First-principles data

## Y–O bond cleavage in Y(OH)2(H2O)-OY(OH)2(H2O) (a cluster model of Y2O3) by HF together with H3O⁺ in aqueous solution, 3 additional explicit water molecules, 1 M preassociated etchant, incoming ligand binds to the metal first
PBE0-D3(BJ)/SMD//B3LYP-D4 results
remark: this method missed its lab check; in ωB97M-V/SMD it lies below a neighboring minimum, so is no barrier from that side; includes the metal's uptake of water; the metal may hold too few waters; forms with a further bridge, which can be much lower, were left out
Gibbs energy of the third transition state relative to the separated reactants (Y-O breaks, 25 °C): -141.1 kJ/mol

## TiB2 (titanium diboride) (P6/mmm, hexagonal), copper incorporated on the titanium sublattice
r2SCAN results
Bader charge of Cu: 0.56 e
magnetic moment of Cu: 0.0 μB
relaxation volume: 0.3 Å³
shortest Cu-B distance: 2.38 Å
shortest Cu-Ti distance: 3.01 Å

## the gas-phase reaction SnH3(tBu) → SnH2 + isobutane
PBE0-D3(BJ) results
remark: not checked against measurements
activation enthalpy at 298 K (one step): 208.6 kJ/mol
activation entropy at 298 K and 1 bar (one step): 12 J/(mol K)

## a-InGaZnO4, O atom (bonded to 2 In, 1 Ga and 1 Zn; 2.91 Å from the defect) at an O vacancy (charge 0; the missing O was bonded to 2 In and 1 Zn; nearest metals In at 1.7 Å, In at 2.0 Å, Zn at 2.6 Å, Ga at 3.4 Å and Ga at 3.7 Å)
r2SCAN results
remark: not checked against measurements; a learned potential made the glass; with the core hole its sign may differ
initial-state O 1s binding-energy shift (relative to its element's mean in the defect-free film): 0.44 eV
initial-state O 1s binding-energy shift (relative to the same atom without the defect): 0.28 eV

## Cr(O)H2⁻ + O dissociation channel of electron attachment to an isolated CrO2H2 molecule
r2SCAN-D4//ωB97X-D3(BJ) results
remark: not checked against measurements; the double hybrid and the other functionals disagree
thermochemical threshold energy at 0 K: 3.53 eV

## bixbyite In2O3 (Ia-3), F on O's site next to interstitial F, charge +1, spin 1/2, about C1 symmetry, nucleus: In with 6 O at 2.08 to 2.26 Å, 2.16 Å from the atom with the most spin
DD-PBE0 on HSE06 geometries results
quadrupole coupling eQVzz/h of ¹¹⁵In: 237 MHz
net spin on the atom (in its Voronoi cell): -0.009 electrons

## polar orthorhombic (Pca21) Hf0.5Zr0.5O2, (001) film, biaxial strain ε = +3%, one Hf16Zr16O64 quasirandom cell, lowest-lying unconstrained +P to −P path found, 32 f.u.
r2SCAN+rVV10 results
remark: not checked against measurements; the path passes a structure below both polar states; its saddle is one of uniform reversal
switching barrier: 6.6 meV per formula unit

## amorphous SiO2 with 4.1 OH per nm², WCl5 adsorbed on a full inhibitor layer of acetic acid (bound by AcOH + OH* → C2H3O2* + H2O; 3.4 per nm²), 1.45 nm² cell
r2SCAN+rVV10 results
remark: one patch of a glass that a learned potential made; the slab has a lower form
shortest distance from the molecule's W to an inhibitor's O: 2.07 Å
height of the precursor's W above the undisturbed layer's top heavy atom: 0.2 Å
net Bader charge of the adsorbed molecule: -0.10 e

## clean Si(100)-p(2×2) buckled-dimer surface after addition of 1.7 HCl per nm², recoil ejection of Cl from the surface, outward normal impulse on an outermost chlorine atom bound to 1 surface silicon atom, 1.18 nm² simulation cell at 0 K
r2SCAN molecular dynamics results
remark: this method missed its lab check on differences between elements' cohesive energies; from the kinematics of one elastic head-on hit from behind, so not a sputtering threshold
minimum He ion energy to give the threshold recoil: 13.5 eV
minimum Ne ion energy to give the threshold recoil: 5.34 eV
minimum Ar ion energy to give the threshold recoil: 4.96 eV
minimum Kr ion energy to give the threshold recoil: 5.91 eV
minimum Xe ion energy to give the threshold recoil: 7.38 eV
minimum electron energy to give the threshold recoil: 74.4 keV

## Cl adlayer on the Rh(211) surface, 1.07 nm² of surface per periodic cell
r2SCAN+rVV10//rev-vdW-DF2 results
remark: the surface itself rearranges; the slab's lower magnetic state isn't used
mean formation energy per adsorbate (11.2 per nm², against Cl2(g)): -1.81 eV
mean formation energy per adsorbate (12.2 per nm², against Cl2(g)): -1.69 eV
mean formation energy per adsorbate (13.1 per nm², against Cl2(g)): -1.59 eV
mean formation energy per adsorbate (15.0 per nm², against Cl2(g)): -1.31 eV

## 4H-silicon carbide (P6_3mc, hexagonal), boron incorporated on the carbon sublattice paired with an oxygen interstitial defect, 4H, q = -1, C site (4 × Si at 1.89 Å)
r2SCAN results
Bader charge of C (mean over 3 atoms 3.1 Å from the defect's centre): -2.75 e
Bader charge of C (mean over 2 atoms 3.4 Å from the defect's centre): -2.77 e
Bader charge of C (one atom 3.5 Å from the defect's centre): -2.72 e
Bader charge of Si (one atom 4.2 Å from the defect's centre): 2.77 e

## single Ir atom on free-standing ML 1T-ZrS2 with a top-bottom S vacancy pair at the shortest possible separation
rev-vdW-DF2 on r2SCAN+rVV10 geometries results
remark: the same calculation in r2SCAN+rVV10 missed its lab check; the empty opening is metastable
binding energy (at its deepest site, against the free atom, positive if bound): 7.84 eV
energy relative to the free atom (at the transition state for passing through): -6.30 eV
energy relative to an adatom on the pristine sheet (at its deepest site): -2.21 eV
energy relative to an adatom on the pristine sheet (at the transition state for passing through): -0.67 eV

## GaAs (gallium(III) arsenide), diffusion of gallium-site silicon via gallium vacancies, path: the lowest for long-range travel, charge -2
r2SCAN results
migration barrier: 2.45 eV

## otherwise H-covered Si(001) with a (2×1) reconstruction, reaction SiHCl3(g) → SiHCl2* + Cl* (dissociative adsorption; SiHCl2 goes to the Sn atom and Cl to the Si atom) at the two atoms of one dimer (bare Si and bare Sn), cell cross-section 2.36 nm² parallel to the surface
transition-state theory on rev-vdW-DF2//r2SCAN+rVV10 results
remark: r2SCAN+rVV10 missed its lab check on barriers
log10 of the rate of crossing the barrier in s⁻¹ (from the gas at 1 Torr, per free site, 400 °C): -0.2
log10 of the rate of crossing the barrier in s⁻¹ (from the gas at 1 Torr, per free site, 600 °C): 0.1
log10 of the rate of crossing the barrier in s⁻¹ (from the gas at 1 Torr, per free site, 800 °C): 0.4
log10 of the rate of crossing the barrier in s⁻¹ (from the gas at 1 Torr, per free site, 1000 °C): 0.6
log10 of the rate constant of crossing the barrier in s⁻¹ (from the adsorbed state, 400 °C): 8.1
log10 of the rate constant of crossing the barrier in s⁻¹ (from the adsorbed state, 600 °C): 8.9

## amorphous InGaO_x (In/Ga = 3/1), O atom (neighbours Ga at 1.89 Å (which has 5 O), In at 2.16 Å (5 O), In at 2.22 Å (6 O), In at 2.25 Å (5 O); 3.89 Å from the defect) at an O vacancy (charge +2; the missing O was bonded to 1 In and 2 Ga; nearest metals Ga at 2.1 Å, In at 2.3 Å, Ga at 2.8 Å, In at 3.4 Å and Ga at 3.4 Å)
r2SCAN results
remark: not checked against measurements; a learned potential made the glass; includes a lasting rearrangement of the glass; without the cell's charged background, about 0.2 eV higher per unit of positive charge; with the core hole its sign may differ
initial-state O 1s binding-energy shift (relative to its element's mean in the defect-free film): 0.18 eV
initial-state O 1s binding-energy shift (relative to the same atom without the defect): 1.07 eV

## Cu_i in a-SiOCN:H (11% H), charge q = +1, EF − E_VBM = Eg/2, mean of the per-cell minimum-energy sites
DD-PBE0 on r2SCAN geometries results
remark: not checked against measurements; the glass is a bond-switching model
solution energy (against a free Cu atom): -1.54 eV